DFT results

Sr5TeSe4 [R-3m] / r²SCAN+rVV10 / total magnetic moment per atom: 0.00 μB/atom
Hf2N [#141], (1 0 5) slab / r2SCAN / WF: 3.00 eV
Al4SiC4 [#58] / derived from HSE06, and from the study of doping limits (r²SCAN, against HSE06's band edges) / width of the Fermi-level window between the doping limits: 0.39 eV
LiMg2RhF8 [P-421m] / r2SCAN / ΔE_f: -3.03 eV/atom
ZnBePN3 [#9] / r2SCAN / density ρ: 4.52 g/cm³ / decomposition energy ΔE_d (compound minus competing phases): 13 meV per atom / atomisation energy per atom: 4.68 eV/atom
Ni8CrGe7Te8O48 [C2] / r²SCAN+U / density ρ: 6.14 g/cm³ / decomposition energy ΔE_d (compound minus competing phases): 26 meV per atom
CoAuO2 [#194] / r2SCAN / density ρ: 10.92 g/cm³ / decomposition energy ΔE_d (compound minus competing phases): -69 meV per atom / atomisation energy per atom: 4.38 eV/atom
LaNb2O6 [Pmma] / r2SCAN / density ρ: 5.60 g/cm³ / decomposition energy ΔE_d (compound minus competing phases): 28 meV per atom / atomisation energy per atom: 6.95 eV/atom / DOS(E_F): 0.32 per eV per atom
Zn5P2Se2 [#115] / r²SCAN+rVV10 / calculated band gap E_g: 0.84 eV
Pt2GaO6 [#136], (1 0 0) slab / r2SCAN / surface formation energy: 1.87 J m-2
NaBiO3 [#161], element: O / r2SCAN / formation energy of a surface O vacancy: -1.28 eV
Ni2SiO4 [Pnma] / r²SCAN+U / B_0: 162 GPa [expt.: bulk modulus 165.3 GPa (olivine, single crystal, 298 K, adiabatic, Hill average of single-crystal constants, Brillouin scattering)]
Ti2MnFe [Fm-3m] / r2SCAN / mean energy for a set of vacant lattice sites: 1.42 eV
Cu2CdGeO4 [I-42m] / PBEsol / V/N: 12.6 Å³ per atom
V2Bi [#139] / r2SCAN / V/N: 20.7 Å³ per atom
RuBe5 [#216], (1 1 1) slab / r2SCAN (remark: on the second side of (111), next to Ru) / E_a(CH4(g) dissociative adsorption, r2SCAN): 0.78 eV / CH4 dissociation barrier relative to the adsorbed molecule at the r2SCAN level: 0.83 eV / DFT-r2SCAN transition-state energy for bond cleavage in CH4: 0.78 eV